Calculated properties

AlSe2 (space group P1) was studied in OFR2 (remark: doubtful: it includes the strain energy of another functional's geometry), where its formation energy equals -0.66 eV per atom.

Within r2SCAN, TiSi4C4Sn (space group Cm) is found to have a theoretical band gap of 0.00 eV.

Within HSE06, ZnPd2Ag (space group Fm-3m) (input cell with Fm-3m symmetry) is found to have a formation energy of -0.44 eV per atom.

Within HSEsol, Fe3Co6Ni2Pd4 (space group P1) (remark: doubtful: the cells may be in different spin or electronic states, so their differences needn't come from the stated change) is found to have a density of states within about 0.4 eV of the Fermi level of 0.315 states/eV per atom and a spin polarisation near the Fermi level of -32.54 %.

Within PBEsol, In5Ga2AsSb6 (space group R3m) is found to have a formation energy of -0.09 eV per atom.

SrCu2O4 (space group I41/a) was studied in HSE03, where its theoretical band gap equals 1.98 eV.

Within BEEF-vdW, Cu3CdO4 (space group Pm-3n) is found to have a density of states within about 0.4 eV of the Fermi level of 0.416 states/eV per atom.

Au6NiPd (space group I4/mmm) was studied in WC, where its density of states within about 0.2 eV of the Fermi level equals 0.489 states/eV per atom.

Mn2CoFe3 (space group C2/m) ((001)-plane biaxial strain: +0.8%) was studied in MEAM (force field), where its energy relative to the unstrained cell equals 0.962 meV/atom and its mean in-plane stress, positive in tension equals 1.679 GPa.

SnCdNa2Cl6 (space group R3) was studied in PBEsol, where its lattice constant a equals 6.932 Å, its lattice constant c equals 18.56 Å, its density equals 3.159 g/cm³ and its mean distance to the nearest neighbour equals 2.664 Å.

OsCoYGe2 (space group I-4m2) was studied in AM05, where its volume equals 16.5 Å³ per atom.

OsCoBa2O6 (space group I4/mmm) was studied in LDA (remark: not the ground state), where its density of states within about 0.4 eV of the Fermi level equals 0.690 states/eV per atom, its spin polarisation near the Fermi level equals 3.51 % and its largest spin moment on one atom equals 2.516 μB.

Sn3AuRh4 (space group P4/mmm) was studied in PET-OMat-S (machine-learned potential), where its formation energy equals -0.30 eV per atom.

KPF6 (space group R-3) (+5.4% shear strain between [0001] and [11-20]) was studied in HSE06, where its theoretical smallest direct gap equals 9.733 eV, its hole mass (harmonic mean over directions) equals 4.495 m_e, its energy relative to the unstrained cell equals 0.885 meV/atom and its shear stress equals 0.378 GPa.

NbHf2Te6 (space group P-31m) (P-31m ordering, 33% unlike pairs) was studied in HSE06+D3(BJ) (remark: doubtful: it includes the strain energy of another functional's geometry), where its formation energy equals -0.76 eV per atom.

Within MACE-MPA-0 (machine-learned potential), CsGeBiI6 (space group P-31m) is found to have a volume of 51.1 Å³ per atom.